Computed values

We ran DFT (r2SCAN) on CrTe8Se7O32 (space group P1, No. 1) (remark: the magnetic order is undecided) and found that its net moment is 0.04 μB per atom.
When NiZnGa intermetallic (space group P4_2/mmc, No. 131) is calculated with DFT (r2SCAN), the net moment is 0.00 μB per atom.
We ran r2SCAN+rVV10 on Cs2Mg3SnP4 (cesium magnesium tin phosphide) (space group P-3m1, No. 164) and found that its net moment is 0.00 μB per atom.
When KCd2Zn2P3 (potassium cadmium zinc phosphide) (space group R-3m, No. 166) is calculated with DFT (r2SCAN), the net moment is 0.00 μB per atom.
We ran DFT (r2SCAN) on AcIr6Si4 (actinium iridium silicide) (space group P-6m2, No. 187) and found that its net moment is 0.00 μB per atom.
We ran DFT (r2SCAN) on Li2SiOS2 (space group Cmc2_1, No. 36) and found that its net moment is 0.00 μB per atom.
When ThSbSe (space group P4/nmm, No. 129) is calculated with r2SCAN+rVV10, the net moment is 0.00 μB per atom.
When GaAlSb2 (space group R3m) is calculated with HSE06+D3, the net moment is 0.00 μB per atom.
We ran DFT (r2SCAN) on RbSn4O8 (space group I4/m) and found that its net moment is 0.00 μB per atom.
We ran BEEF-vdW on EuNiIn5 intermetallic (space group P4/mmm, No. 123) and found that its net moment is 0.00 μB per atom.
We ran r2SCAN+rVV10 on Sc4Ge3 (scandium germanide) (space group I-43d, No. 220) and found that its net moment is 0.00 μB per atom.
When rock-salt InN (space group Fm-3m, No. 225) is calculated with r2SCAN+rVV10, the net moment is 0.00 μB per atom.